ZrSr₂F₈ (I4̄2m, #121) by HSE06 → calculated smallest direct band-gap energy E_g,dir 8.94 eV, calculated E_gap with SO coupling 8.80 eV